First-principles data

Formula  Space group  System  Functional  Remark  Electron affinity [eV]
Ba2TaO3N  #63  (0 1 1)-oriented surface, Ba2TaO3N termination above Ba2TaO3N, from the bulk band edges  HSE06  -  1.7
alpha-copper(II) niobate  -  (0 1 1)-oriented surface, O termination above O, Nb, O, NbO, 2 O, O and Nb, from the bulk band edges  r2SCAN  -  6.9
Y2MgMnO6  #12  (1 1 1)-oriented surface, O termination above O and O, from the bulk band edges  r2SCAN+U  -  3.6
Mg30CdZnO32  #123  (0 0 1)-oriented surface, Mg8O7 termination above O, from the bulk band edges  HSE06  -  0.1
SrCa3Te4  Cmmm  (010) surface, ending in Ca2Te2 over SrCaTe2, from the bulk band edges  HSE06  -  2.7
DyP5  #11  (0 1 0)-oriented surface, DyP termination above P, from the bulk band edges  r2SCAN  4f levels left out  4.1
Ag2Al2Te3S  #5  (1 1 -1)-oriented surface, S termination above AgAlTe, from the bulk band edges  HSE06  -  3.8
SrAu2P4  #70  (0 1 3)-oriented surface, P termination above P and SrAu2, from the bulk band edges  HSE06  -  4.0